With HSE06 hybrid DFT, we obtain for Zn$_\text{Se}$ in ordered Mg$_{0.5}$Zn$_{0.5}$Se (space group R3m) (site 3a at 0 0 0.13) a (2+/+) thermodynamic transition level above the valence band edge of 1.53 eV, a (2+/+) thermodynamic transition level below the conduction band edge of 1.23 eV, a (+/0) thermodynamic transition level above the valence band edge of 1.87 eV, a (+/0) thermodynamic transition level below the conduction band edge of 0.90 eV, a (0/-) thermodynamic transition level above the valence band edge of 2.59 eV and a (0/-) thermodynamic transition level below the conduction band edge of 0.18 eV.
Calculations on interstitial H in GaAl3As4 (space group P-43m) with r2SCAN with HSE06 band edges yield a (+/-) thermodynamic transition level above the valence band edge of 1.02 eV and a (+/-) thermodynamic transition level below the conduction band edge of 0.88 eV.
With r2SCAN+rVV10 with HSE06 band edges, we obtain for O$_\text{Te}$ in rhombohedral diantimony tritelluride (space group R$\bar{3}$m) (site 3a at 0 0 0) (remark: further charges may be stable) a (0/2-) thermodynamic transition level above the valence band edge of 0.19 eV and a (0/2-) thermodynamic transition level below the conduction band edge of 0.25 eV.
With HSE06 hybrid DFT, we obtain for Mo on As's site in zircon-type ScAsO4 (space group I41/amd) a (+/0) thermodynamic transition level above the valence band edge of 4.18 eV, a (+/0) thermodynamic transition level below the conduction band edge of 1.82 eV, a (2-/3-) thermodynamic transition level above the valence band edge of 5.40 eV and a (2-/3-) thermodynamic transition level below the conduction band edge of 0.60 eV.